At the HSEsol level, a (101̄0)-oriented slab of La₆GaSn₂ (about 7 Å thick (on the ordered crystal's own axes), with Sc for the outermost La) shows a calculated band gap of 0.0 eV.
According to HSE06, BaAgBiTe₃ (space group P2₁/m) has a calculated band gap of 1.3 eV.
According to HSE06, the (11-20) surface of SrHgSn (space group P63mc) (4.9 Å film) has a calculated band gap of 0.4 eV.
At the HSE06 level, CaLa₄N₄ (space group I4/m) shows a calculated band gap of 0.0 eV.